crystal & space group & case & functional & remark & VBM depth below vacuum [eV] \\
\hline
F$_{12}$MnSb$_2$ & - & Sn replacing Sb in a sheet, x_Sn = 25% & PBEsol+U & doubtful & 9.62 \\
(010) ordered Hf$_{0.5}$Zr$_{0.5}$O$_2$ surface & Pmmn & t$_{film}$ = 8.9 Å & PBE0@PBE & - & 6.64 \\
3R-MoSSe & R3m & nanosheet, thickness of 4 layers & HSE06 hybrid DFT & doubtful: the step to a band edge, which was taken from another method's bands, may not hold here & 3.70 \\
ordered W$_{0.5}$Mo$_{0.5}$Se$_2$ & C2/m & nanosheet, layer number N = 1 & DFT-LDA & - & 5.46 \\
Al5PAs4 & Imm2 & (100) surface, 8.0 Å film & HSE06@PBE & - & 5.86 \\
Au$_2$S$_4$W & P$\bar{4}$2m & nanosheet, layer number N = 1 & DFT (PBE) & - & 4.95 \\
(110) chalcopyrite In$_{0.5}$Ga$_{0.5}$P surface & - & t$_{film}$ = 6.0 Å & DFT (PBEsol) & - & 5.33 \\
(11$\bar{2}$0) ordered Cd$_{0.5}$Zn$_{0.5}$S surface & R3m & t$_{film}$ = 5.9 Å & HSE06@PBE & - & 6.68 \\